GGA-PBE predicts that Ga substituting for Si (site 4 of 4) in TaSi4C5 (space group P3m1) (1 in 28) has a density of states within about 0.4 eV of the Fermi level of 0.199 states/eV per atom. GGA-PBE gives a neutral O-site vacancy (VO) (site 4 of 6) in MgZn5O6 (space group #156) (36-atom cell) a mean outward shift of the defect site's first shell of neighbours of -0.198 Å and a largest shift of a host atom of 0.278 Å. revPBE gives Cs4BaBr6 (space group #167) (remark: doubtful: it includes the strain energy of another functional's geometry) an energy of formation of -1.93 eV per atom. GGA-PBEsol gives a Cd-for-Ag substitution (CdAg) in La2AgCuSi2 (space group #187) (1 in 4) a density of states within about 0.4 eV of the Fermi level of 0.700 states/eV per atom. DFT-LDA predicts that a neutral Mg-site vacancy (VMg) (site 1 of 3) in Mg7ZnO8 (space group #65) (32-atom cell) has a mean outward shift of the defect site's first shell of neighbours of 0.117 Å and a largest shift of a host atom of 0.130 Å. GGA-PBEsol predicts that a neutral S-site vacancy (VS) (site 2 of 5) in Zn6S5Se (space group #156) (36-atom cell) has a calculated widest gap near the Fermi level of 1.531 eV and a calculated gap between filled and empty levels of 1.531 eV. GGA-PBEsol predicts that AlIn3P2Sb2 (space group Fmm2) has an energy of mixing from In2PSb and Al2PSb in the P-4m2 structure of 0.844 meV/atom. r²SCAN predicts that the (001) surface of MnP-type NiSi (space group Pnma) (14.0 Å film) (remark: doubtful: it includes the strain energy of another functional's geometry) has a surface energy of 2.09 J/m². GGA-PBEsol predicts that a vanadium-for-Mo substitution in WMoO6 (space group #85) (1 in 4) (remark: doubtful: the moment doesn't fit the electron count, so bands are partly filled on this k-mesh) has a net spin moment of the cell of 0.772 μB and a largest spin moment on one atom of 0.080 μB. GGA-PBE gives the (110) face of rutile-type ZnF2 (6.7 Å film) an electron affinity of 4.97 eV. HSE06@PBE predicts that Zn2Cd2TeSe2S (space group #3) has a calculated band gap of 1.42 eV. r²SCAN predicts that Sn2TeS (space group P4/mmm) has a density of 5.756 g/cm³, a mean distance to the nearest neighbour of 3.056 Å, a mean distance from Te to its 6 nearest neighbours of 3.059 Å and a mean distance from S to its 6 nearest neighbours of 3.059 Å. revPBE gives K5AuAsP (space group P63mc) an energy of mixing from K5AuAs2 and K5AuP2 in the P63/mmc structure of -0.631 meV/atom and a hole mass (harmonic mean over directions) of 2.319 m_e. PET-OMAD-S+D3(BJ) (machine-learned potential) gives PbSnI6 (space group #146) a volume of 36.7 Å³ per atom. GGA-PBE gives the (100) face of GeSi2 (space group #119) (3.9 Å film, hydrogen-capped) an ionization potential of 5.06 eV. GGA-PBEsol predicts that the (010) face of GaAl4As5 (space group #8) (6.0 Å film) has an ionization potential of 5.31 eV. SCAN gives Sn2AuAg4In5 (space group #8) (remark: doubtful: it includes the strain energy of another functional's geometry) an energy of mixing from Au3Ag4In5 and Sn3Ag4In5 in the Cm structure of 30.15 meV/atom. GGA-PBE predicts that AlGa3Sb4 (space group #215) (remark: doubtful) has a Poisson's ratio (Hill average) of 0.245, a Vickers hardness (empirical estimate) of 4.354 GPa, a longitudinal speed of sound in a polycrystal of 4.125 km/s, a transverse speed of sound in a polycrystal of 2.398 km/s and an elastic Debye temperature of 255.1 K. DFT-LDA gives the (010) face of ScInN2 (space group #59) (9.0 Å film) a calculated band gap of 1.51 eV. RPBE gives Ga3Al2BAsSb5 (space group #8) (remark: doubtful: the gap is so narrow that the bands may be inverted) a hole mass (harmonic mean over directions) of 0.094 m_e. GGA-PBE predicts that neutral interstitial Y (Y_i) in YScInN3 (space group #47) (24-atom cell, from the pure elements) (remark: doubtful) has a defect formation energy of 6.10 eV. AM05 predicts that the (100) face of AgCuIn4 (space group #97) (13.5 Å film) has a work function of 3.76 eV. r²SCAN predicts that the (11-20) surface of CaGeSi (space group R3m) (5.9 Å film) has a density of states within about 0.2 eV of the Fermi level of 0.743 states/eV per atom. HSE gives the (11-20) face of Al4P2AsSb (space group #160) (6.1 Å film) (remark: doubtful: the step to a band edge, which was taken from another method's bands, may not hold here) an electron affinity of 4.88 eV.